We ran GGA-PBEsol on NpAsTe (P4/nmm) and found that its lattice constant a is 4.055 Å, its lattice constant c is 8.694 Å, its density is 10.21 g/cm³, its mean distance to the nearest neighbour is 2.965 Å and its shortest distance between two atoms is 2.867 Å. Measurements on it find a = 4.23, c = 8.982 Å (ZrSiS type). When a Mg dopant on a Sn site in ilmenite-type SnZnO3 (R-3) (substitution level 1/8) is calculated with r²SCAN, the lattice constant a is 5.269 Å, the lattice constant c is 14.03 Å, the mean distance from the doped site to its 6 nearest neighbours is 2.118 Å and the change in volume per atom is -1.372 %. When an Al dopant on a Hg site in HgCdMgTe3 (Cm) (substitution level 1/6) is calculated with r²SCAN, the lattice constant a is 15.22 Å, the lattice constant b is 4.683 Å, the lattice constant c is 6.467 Å, the mean distance from the doped site to its 4 nearest neighbours is 2.658 Å and the change in volume per atom is -0.131 %. When Sc4GeSe3 (I4/mmm) is calculated with r²SCAN, the lattice constant a is 5.463 Å and the lattice constant c is 11.01 Å. When a Mn dopant on a Sn site in SnSr2O4 (Cmce) (substitution level 1/4) is calculated with HSE, the lattice constant a is 5.635 Å, the lattice constant b is 12.49 Å, the lattice constant c is 5.679 Å, the mean distance from the doped site to its 6 nearest neighbours is 1.920 Å and the change in volume per atom is -3.576 %. When a Zn dopant on an Al site (site 5 of 5) in Al5Cu3NiCo (P4mm) (substitution level 1/20) is calculated with r²SCAN, the lattice constant a is 2.910 Å, the lattice constant c is 14.57 Å, the mean distance from the doped site to its 14 nearest neighbours is 2.686 Å and the change in volume per atom is -0.192 %. We ran r²SCAN on a K dopant on a La site in InCu4La (F-43m) (substitution level 1/4) and found that its lattice constant a is 7.348 Å, its mean distance from the doped site to its 16 nearest neighbours is 3.078 Å and its change in volume per atom is -0.622 %. When LiGeBiTe3 (P3m1) is calculated with r²SCAN, the lattice constant a is 4.320 Å and the lattice constant c is 10.79 Å. When Ca3Lu4O9 (R3) is calculated with r²SCAN, the lattice constant a is 5.705 Å and the lattice constant c is 24.49 Å. We ran r2SCAN+rVV10 on an As dopant on a Se site (site 2 of 4) in CrMo2S2Se4 (P3m1) (substitution level 1/16) and found that its lattice constant a is 3.293 Å, its lattice constant c is 19.32 Å and its mean distance from the doped site to its 3 nearest neighbours is 2.513 Å. When Nb4Li12PO13 (P1) is calculated with r²SCAN, the lattice constant a is 6.257 Å, the lattice constant b is 6.621 Å and the lattice constant c is 8.408 Å. When NaH4AsO5 (P2_1/m) is calculated with GGA-PBEsol, the lattice constant a is 5.475 Å, the lattice constant b is 7.089 Å, the lattice constant c is 5.874 Å and the β of the conventional cell is 93.55 °.